DFT (LDA) run on TaIrSi (space group Pnma), Pb substituting for Ta, 1 in 8 finished: density of states N(E) averaged over approximately E_F ± 0.4 eV = 0.414 states/eV per atom
vdW-DF run on Al2Au5 (space group P-1, no. 2), Zn_{Al} defect, sublattice concentration 1/8 finished: density of states N(E) averaged over approximately E_F ± 0.4 eV = 0.281 states/eV per atom
DFT (r2SCAN) run on InPtZr6 (space group Pm-3, no. 200) finished: density of states N(E) averaged over approximately E_F ± 0.4 eV = 0.970 states/eV per atom
DFT-PBEsol run on AsBi2PSc4 (space group P2/m, no. 10), Bi_{P}× defect, periodic cell with 32 atoms finished: density of states N(E) averaged over approximately E_F ± 0.4 eV = 0.378 states/eV per atom
hybrid DFT (HSE06) run on In3GaTe4 (space group Cmmm), Pb substituting for Ga, 1 in 4 finished: density of states N(E) averaged over approximately E_F ± 0.4 eV = 0.373 states/eV per atom
DFT-PBEsol run on Al12Mo (space group Im-3, no. 204), Be_{Al} defect, sublattice concentration 1/48 (remark: doubtful) finished: density of states N(E) averaged over approximately E_F ± 0.4 eV = 0.346 states/eV per atom
optB86b-vdW run on IPdTe (space group P42/mmc, no. 131) finished: density of states N(E) averaged over approximately E_F ± 0.4 eV = 0.518 states/eV per atom
DFT-PBEsol run on YRuSi (space group P4/nmm), Pd substituting for Ru, 1 in 8 finished: density of states N(E) averaged over approximately E_F ± 0.4 eV = 0.632 states/eV per atom
hybrid DFT (HSE06) run on LaRuSi2 (space group P21/m), Pt substituting for Ru, 1 in 8 finished: density of states N(E) averaged over approximately E_F ± 0.4 eV = 0.283 states/eV per atom
DFT (r2SCAN) run on Ni6Si4Zr (space group P-6m2, no. 187) finished: density of states N(E) averaged over approximately E_F ± 0.4 eV = 0.480 states/eV per atom
r²SCAN+SOC run on Ir11Nb4Ta (space group P4/mmm, no. 123), intermediate pair finished: density of states N(E) averaged over approximately E_F ± 0.4 eV = 0.502 states/eV per atom
DFT-PBEsol run on Rh6VW (space group P-6m2, no. 187), Vac_{Rh}× defect (site 1 of 2), periodic cell with 24 atoms finished: density of states N(E) averaged over approximately E_F ± 0.4 eV = 0.744 states/eV per atom